Computed values

We ran r2SCAN meta-GGA on a substitutional H on an O site in amorphous indium gallium oxide (In/Ga = 1/5) (H attached to both Ga (1.56 Å) and In (2.29 Å), 2.69 Å from the closest O, charge state q = +1) (remark: a learned potential made the glass; this method's wavenumbers just missed their lab check) and found that its top harmonic frequency among the H vibrations is 1908 cm⁻¹ and its Bader atomic charge of H is -0.40 e.

We ran transition-state theory on ωB97M-V//r2SCAN+rVV10 with a CCSD(T) cluster correction on the reaction O-Ru(EtCp)* + H2O → O-Ru(OH)* + EtCpH (co-reactant's ligand exchange; following O-H* + Ru(EtCp)(dmpd) → O-Ru(EtCp)* + Hdmpd; the grafted Ru is bonded to one O and one OH of the surface; dmpd = 2,4-dimethylpentadienyl) on α-cristobalite SiO2(101) surface with a single-silanol density of 4.9 nm⁻² (1.63 nm² simulation cell) (remark: r2SCAN+rVV10 missed its lab check on barriers; a lower path may exist; a spin crossing wasn't calculated; the products lie above the transition state) and found that its log10 k (s⁻¹) for barrier crossing from the adsorbed state, 300 °C is 0.7 and its log10 k (s⁻¹) for barrier crossing from the adsorbed state, 400 °C is 2.4.

We ran HSE06 on r2SCAN+rVV10 geometries on Al0.67Sc0.33N with 8.33% cation-site Ga doping in the layered-hexagonal (h-BN-type) phase, layers held planar (0% biaxial strain relative to the wurtzite phase's (0001) plane, one Al28Sc16Ga4N48 SQS cell) (remark: not checked against measurements) and found that its ΔE_v (E_v minus that of the wurtzite film, anion-referenced) is 1.40 eV and its bottom of the conduction band relative to that in the wurtzite film after aligning at the anion sites is -0.54 eV.

We ran transition-state theory on optB88-vdW//r2SCAN+rVV10 on HfCl4 adsorbed on a full inhibitor layer of acetic acid (bound by AcOH + OH* → C2H3O2* + H2O; 5.7 per nm²), less one molecule per cell, on OH-terminated wz-CoO(0001), 5.7 bridge-bonded OH per nm², a model for cobalt's native oxide (1.40 nm² periodic slab model) (remark: not checked against measurements; this method nearly closes the oxide's gap; with estimated vibrations) and found that its Arrhenius E_des for intact molecular desorption at 250 °C is 2.02 eV, its log10 of the rate constant for non-dissociative desorption in s⁻¹ at 150 °C is -6.1, its log10 of the rate constant for non-dissociative desorption in s⁻¹ at 250 °C is -1.5 and its log10 of the rate constant for non-dissociative desorption in s⁻¹ at 350 °C is 1.6.

When Pd on Hf's site in HfO2 in Pca21 is calculated with r2SCAN meta-GGA, the shortest Pd–O bond length, q = +2 is 1.94 angstrom, the Pd displacement from the ideal lattice site, charge state +2 is 0.50 angstrom, the shortest Pd–O bond length, q = +1 is 1.98 angstrom, the Pd displacement from the ideal lattice site, charge state +1 is 0.34 angstrom, the shortest Pd–O bond length, q = -1 is 2.04 angstrom and the Pd displacement from the ideal lattice site, charge state -1 is 0.27 angstrom.

We ran PBEsol ΔSCF on HSE06 geometries on a Si atom (bonded to 3 O at 1.64 to 1.73 Å and 1 Hf at 2.83 Å; 1.3 Å from the defect's centre; 0.4 Å into the amorphous SiO2 from the interface) at an O vacancy (charge -1; spin moment 1 μB; 0.3 Å into the orthorhombic Hf0.5Zr0.5O2 from the interface) in a stack of Hf0.5Zr0.5O2 (orthorhombic, (100) orientation) on SiO2 (amorphous) (remark: atoms' shifts narrowly missed their lab check; one small model of the interface; the alloy is an ordered stand-in; the mean of any spin-split line; the frozen core made Si's shifts 12% too large in test molecules) and found that its Si 2p core-level shift relative to the same atom in the defect-free structure is -1.62 eV.

When the symmetric Σ17 (530) [001] tilt grain boundary in face-centered cubic copper is calculated with GGA-PBEsol (remark: the same calculation in r2SCAN missed its lab check), the grain boundary energy is 0.964 J/m².

We ran HSE06 hybrid DFT on YCu4Al8 in I4/mmm (r2SCAN-optimized geometry) and found that its Fermi velocity averaged over the Fermi surface is 8.33 ×10⁵ m/s.

We ran PBEsol on r2SCAN geometries on the Cu interstitial defect in hydrogenated amorphous silicon nitride with excess Si (SiN:H, 13 at.% H) (q = +1, E_F = E_g/2 above the VBM, average of the lowest-energy sites of all cells) (remark: not checked against measurements; the glass is a bond-switching model) and found that its E_sol vs. bulk Cu is 1.48 eV and its solution energy referenced to the isolated Cu atom is -2.59 eV.

We ran rev-vdW-DF2 on the reaction SiO* → O* + Si* on Si-terminated C54-TiSi2(111) and found that its stretched O-Si bond length in the TS geometry (bond breaking) is 2.33 angstrom, its transition-state imaginary-mode wavenumber with immobile slab atoms, sign dropped is 139 cm⁻¹, its transition-state net Bader charge of the adsorbate is -1.31 e and its ΔZPE‡ (forward) is -0.02 eV.

When lanthanum- and titanium-doped Pca2_1 ZrO2 with the two dopants on 6.25% and 3.12% of the cation sites respectively and 1.56% of the O sites vacant for charge compensation (0 GPa, one Zr29La2TiO63 quasirandom supercell, spatially uniform +P to −P switching, cross-plane oxygen motion through Pbcm) is calculated with GGA-PBEsol (remark: not checked against measurements), the barrier height for polarization switching is 121.1 meV per formula unit, the energy offset of the reversed-polarization state from the starting state, without dopant migration is 5.1 meV per formula unit and the switched charge density along c divided by two (P_s) is 66.5 μC/cm2.

We ran HSE06 on r2SCAN+rVV10 geometries on a freestanding (001)-oriented Hf0.5Zr0.5O2 thin film 4 cation layers thick, cut from the ferroelectric orthorhombic Pca2_1 phase (polar axis: c, cation order: alternating Hf/Zr planes, in-plane lattice: relaxed, areas: as cut, adsorbates: none, face labels: by as-cut polarization) (remark: not checked against measurements) and found that its parent bulk phase energy with the monoclinic (P21/c) bulk set to zero is 67.1 meV per cation.

We ran r2SCAN+rVV10 on one NH3 molecule in porous organosilicate glass (SiCOH) with two methyl groups to three Si (modelled as Si27C18O45H54) (at one cell's bottleneck, centred 2.45 Å from the nearest atom of the undisturbed glass, closest contact H to H 2.29 Å, at the transition state) (remark: the glass is a bond-switching model; the top is approximate, as no saddle converged) and found that its QTAIM charge of the molecule is 0.01 e, its maximum bond length in the molecule is 1.021 angstrom, its largest atomic displacement u_max (glass atoms only) is 0.33 angstrom and its glass strain energy is 0.03 eV.

When the etch step *RuCl + *Cl → RuCl2(g) (the Ru is an adatom, and takes Cl from the terrace) on Ru(0001) with 4.0×10¹⁴ Cl/cm² on its terrace (in-plane supercell area: 1.01 nm2) is calculated with RPBE//r2SCAN+rVV10 (remark: not checked against measurements), the reaction energy to the adsorbed product in its lowest form found is 0.04 eV.

We ran r2SCAN meta-GGA on bcc calcium (r2SCAN-optimized geometry) (remark: the lattice has imaginary phonons at 295 K in one or more functionals) and found that its areal ballistic conductance for transport normal to the (001) plane is 0.700 ×10¹⁵ S/m², its areal ballistic conductance for transport normal to the (110) plane is 0.683 ×10¹⁵ S/m² and its areal ballistic conductance for transport normal to the (111) plane is 0.658 ×10¹⁵ S/m².

We ran DD-PBE0 on HSE06 geometries on Cl on C's site next to interstitial H in 4H-SiC in P63mc (4H polytype, charge -1, spin 1/2, on the hexagonal site of C, about C1 symmetry, nucleus: C with 4 Si at 1.87 to 1.89 Å, 4.39 Å from the atom with the most spin) and found that its isotropic HFCC for ¹³C is 23.9 MHz, its axial component b of the carbon-13 hyperfine tensor (A∥ = a + 2b) is 1.35 MHz and its net spin within the atom's Voronoi cell is 0.015 electrons.

When the (213) twin boundary in MnP-type NiSi is calculated with r2SCAN meta-GGA (remark: not checked against measurements), the grain boundary energy is 0.799 J/m² and the V_exc per unit area is 0.06 angstrom.

We ran GGA-PBEsol on Lu2Pd2In in P4/mbm (r2SCAN-optimized geometry) and found that its (ρ₀λ)_a, constant mean free path is 20.7 ×10⁻¹⁶ Ω m², its (ρ₀λ)_c, constant mean free path is 14.5 ×10⁻¹⁶ Ω m² and its constant-mean-free-path ρλ (harmonic mean over the three principal axes) is 18.1 ×10⁻¹⁶ Ω m².

We ran GGA-PBEsol on the band of the Ge-Cl stretch of Cl bonded to Ge (one mode per cell) at the reacting site after the step HfCl4 → HfCl3* + Cl* on Ge(100)-p(2×2) (clean, buckled dimers) (slab model with a cell area of 1.3 nm²) (remark: the product may have lower forms) and found that its average bond length for the stretching mode is 2.205 angstrom.

We ran ωB97M-V//r2SCAN+rVV10 on the reaction Si-H* + SiMe3(NMe2) → Si-SiMe3* + HNMe2 (SiMe3(NMe2) = (dimethylamino)trimethylsilane) on Si(100)-(2×1), with one NH2 and one H on each dimer, and every NH2 on the same side of the row (1.18 nm² cell) (remark: not checked against measurements) and found that its reaction energy from the separated reactants to the adsorbed products is -0.29 eV, its net reaction energy with reactants and products at infinite separation is 0.10 eV and its product desorption energy is 0.39 eV.

When a Zn atom (bonded to 4 O; 3.98 Å from the defect) at an O vacancy holding one H (charge +1; as H on metal; the missing O was bonded to 1 In, 1 Ga and 1 Zn; nearest metals Zn at 2.0 Å, Ga at 2.0 Å, In at 2.5 Å, Ga at 2.7 Å and Ga at 3.1 Å) in amorphous InGaZnO4 is calculated with r2SCAN meta-GGA (remark: not checked against measurements; a learned potential made the glass; without the cell's charged background, about 0.2 eV higher per unit of positive charge; with the core hole its sign may differ), the Zn 1s binding energy shift in the initial-state approximation, relative to the Zn mean in the pristine film is 0.03 eV and the Zn 1s binding energy shift in the initial-state approximation, relative to the same atom without the defect is 0.03 eV.

When the reaction Rh(Me-amd)(CO)2* + O* → Rh(CH3NC(CH3)NCH2)(CO)2* + OH* on Rh(111) (Me-amd: N,N'-dimethylacetamidinate) is calculated with harmonic transition-state theory on optB88-vdW//rev-vdW-DF2 (remark: the same calculation in rev-vdW-DF2 missed its lab check on barriers), the log₁₀(k_1/s⁻¹), forward step, per site with θ = 1 for each adsorbed reactant, T = 200 °C is 0.4, the log₁₀(k_1/s⁻¹), forward step, per site with θ = 1 for each adsorbed reactant, T = 300 °C is 2.5 and the log₁₀(k_1/s⁻¹), forward step, per site with θ = 1 for each adsorbed reactant, T = 400 °C is 4.0.

When Br* on Mo(110) with 23.2 pre-adsorbed B* per nm² (periodic surface cell of 1.12 square nanometres) is calculated with rev-vdW-DF2 (remark: this method missed its lab check on clean surfaces), the E_ads (negative if bound) is -2.79 eV and the shift in adsorption energy vs. the clean surface (positive if weaker) is 1.26 eV.

We ran transition-state theory on ωB97M-V//r2SCAN+rVV10 on the reaction Mo(CO)6 → MoC6O6(NH2)* (in which the surface's Si-N bond parts, with what it took from the surface in brackets) at a full inhibitor layer of HCOOH (bound by HCOOH + NH2* → CHO2* + NH3; 4.3 per nm²), less one molecule per cell, on a-Si3N4 surface bearing 4.3 NH2 groups and 4.3 NH groups per nm² (lateral cell area 1.16 nm², under 10 Pa of gas) (remark: not checked against measurements; an unconfirmed saddle; its edge-sharing tetrahedra may be unusually reactive; one patch of a glass that a learned potential made; the slab has a lower form; with estimated vibrations) and found that its log10 of the rate constant from the adsorbed state in s⁻¹ at 250 °C is -4.6.